First-principles data

compound & case & method & remark & ε∞ (E ⊥ c) & high-frequency dielectric constant parallel to the c axis \\
\hline
wurtzite AlN with Zn on 16.7% of the cation sites and Zr on 16.7% of the cation sites & (0001) film at 0% biaxial strain, one quasi-random Al32Zn8Zr8N48 cell & LDA & the same calculation in r2SCAN+rVV10 missed its lab check & 5.68 & 5.90 \\
wurtzite AlN with Zr on 18.8% of the cation sites and compensating vacancies on 6.25% of the cation sites & stress-free, one quasi-random Al36Zr9N48 cell & HSE06 & the same calculation in r2SCAN+rVV10 missed its lab check & 4.77 & 4.97 \\
wurtzite AlN with C and O substituting for 2.08% and 2.08% of the anions, respectively & variable-cell relaxation to zero stress, Al48CN46O supercell & r2SCAN & the same calculation in r2SCAN+rVV10 missed its lab check & 4.19 & 4.39 \\
wurtzite GaN:Be (6.25% of cation sites) with compensating N vacancies (2.08% of N sites) & zero external stress, random alloy modelled by one Ga45Be3N47 SQS & r2SCAN & the same calculation in r2SCAN+rVV10 missed its lab check & 5.41 & 5.63 \\
wurtzite ZnO doped with 8.33% Be on the cation sites & film orientation (0001), -3% biaxial strain, Zn44Be4O48 simulation cell, one quasi-random structure & r²SCAN+rVV10 & this method missed its lab check & 4.14 & 4.37 \\
wurtzite Al0.67Sc0.33N doped with 8.33% B on the cation sites & film orientation (0001), -2% biaxial strain, Al28Sc16B4N48 simulation cell, one quasi-random structure & r2SCAN & the same calculation in r2SCAN+rVV10 missed its lab check & 5.08 & 5.28 \\
wurtzite AlN with La on 8.33% of the cation sites, with the dopants confined to every second basal plane & stress-free, Al44La4N48 cell & HSE06 & the same calculation in r2SCAN+rVV10 missed its lab check & 4.55 & 4.63 \\
(Zn, Hf)-codoped w-GaN with Zn on 12.5% and Hf on 12.5% of cation sites & zero external stress, random alloy modelled by one Ga36Zn6Hf6N48 SQS & r2SCAN & the same calculation in r2SCAN+rVV10 missed its lab check & 5.77 & 6.02 \\
wurtzite AlN with Ca on 4.17% of the cation sites and O on 4.17% of the anion sites & stress-free, one quasi-random Al46Ca2N46O2 cell & r2SCAN & the same calculation in r2SCAN+rVV10 missed its lab check & 4.19 & 4.37 \\
wurtzite GaN doped with 8.33% B on the cation sites & film orientation (0001), -3% biaxial strain, Ga44B4N48 simulation cell, one quasi-random structure & r2SCAN & the same calculation in r2SCAN+rVV10 missed its lab check & 5.16 & 5.62 \\
(Ca, Si)-codoped w-AlN with Ca on 8.33% and Si on 8.33% of cation sites & film orientation (0001), -3% biaxial strain, Al40Ca4Si4N48 simulation cell, one quasi-random structure & PBEsol & the same calculation in r2SCAN+rVV10 missed its lab check & 4.68 & 4.97 \\
wurtzite Al0.83Sc0.17N doped with 12.5% Lu on the cation sites & zero external stress, random alloy modelled by one Al34Sc8Lu6N48 SQS & r²SCAN+rVV10 & this method missed its lab check & 4.89 & 5.13 \\
wurtzite ZnO doped with 50% Cd on the cation sites & zero external stress, random alloy modelled by one Zn24Cd24O48 SQS & HSE06 & the same calculation in r2SCAN+rVV10 missed its lab check & 4.22 & 4.27 \\
(Sr, Sn)-codoped w-AlN with Sr on 8.33% and Sn on 8.33% of cation sites & zero external stress, random alloy modelled by one Al40Sr4Sn4N48 SQS & PBEsol & the same calculation in r2SCAN+rVV10 missed its lab check & 5.11 & 5.33 \\
wurtzite Ga0.75Sc0.25N doped with 8.33% B on the cation sites & zero external stress, random alloy modelled by one Ga32Sc12B4N48 SQS & r²SCAN+rVV10 & this method missed its lab check & 5.68 & 5.85 \\
(Mg, Ti)-codoped w-AlN with Mg on 8.33% and Ti on 8.33% of cation sites & zero external stress, random alloy modelled by one Al40Mg4Ti4N48 SQS & r2SCAN & the same calculation in r2SCAN+rVV10 missed its lab check & 4.56 & 4.88 \\
wurtzite GaN with Sb on 33.3% of the cation sites & stress-free, one quasi-random Ga32Sb16N48 cell & PBEsol & the same calculation in r2SCAN+rVV10 missed its lab check & 9.65 & 11.19 \\
wurtzite Al0.75Sc0.25N with B on 8.33% of the cation sites & (0001) film at -1% biaxial strain, one quasi-random Al32Sc12B4N48 cell & r2SCAN & the same calculation in r2SCAN+rVV10 missed its lab check & 4.86 & 5.06 \\
wurtzite AlN doped with O (6.25% of anion sites), charge-compensated by cation vacancies (2.08% of cation sites) & (0001) film under 0% biaxial epitaxial strain, Al47N45O3 cell & PBEsol & the same calculation in r2SCAN+rVV10 missed its lab check & 4.43 & 4.64 \\
wurtzite Al0.67Sc0.33N doped with 2.08% Lu on the cation sites & zero external stress, random alloy modelled by one Al31Sc16LuN48 SQS & LDA & the same calculation in r2SCAN+rVV10 missed its lab check & 5.43 & 5.72 \\
wurtzite AlN with La on 25% of the cation sites & stress-free, one quasi-random Al36La12N48 cell & HSE06 & the same calculation in r2SCAN+rVV10 missed its lab check & 5.26 & 5.31 \\
wurtzite AlN doped with 25% Sc on the cation sites & film orientation (0001), +2% biaxial strain, Al36Sc12N48 simulation cell, one quasi-random structure & r2SCAN & the same calculation in r2SCAN+rVV10 missed its lab check & 4.81 & 5.05 \\
(Mg, Hf)-codoped w-GaN with Mg on 8.33% and Hf on 8.33% of cation sites & film orientation (0001), 0% biaxial strain, Ga40Mg4Hf4N48 simulation cell, one quasi-random structure & LDA & the same calculation in r2SCAN+rVV10 missed its lab check & 5.84 & 6.05 \\
wurtzite ZnO doped with 50% Mg on the cation sites & film orientation (0001), +3% biaxial strain, Zn24Mg24O48 simulation cell, one quasi-random structure & PBEsol & the same calculation in r2SCAN+rVV10 missed its lab check & 3.80 & 3.91 \\